a-HfO2 with OH at 6.7 per nm², then chlorine-substituted (Cl for OH, 3.3 per nm²), recoil ejection of HfCl2 from the surface, kick along the outward normal to the group HfCl2 as a whole with ligands that it shared with its neighbours, which has 5 Hf-O and 2 Cl-Hf bonds to the surface and whose Hf lies 3.39 Å below the highest atom, 1.19 nm² cell at 0 K, one trajectory after a recoil of 19.18 eV, the departing fragment being the kicked atoms with any ligands that hung on them, less any that have broken away; r²SCAN molecular dynamics (remark: may be off, as the trajectory didn't conserve energy well; a learned potential made the glass); retarding force on the leaving fragment at 142.3 fs 2.95 eV/Å; retarding force on the leaving fragment at 184.3 fs 3.49 eV/Å; retarding force on the leaving fragment at 246.81 fs 1.96 eV/Å; retarding force on the leaving fragment at 370.31 fs 0.28 eV/Å; retarding force on the leaving fragment at 503.22 fs 0.00 eV/Å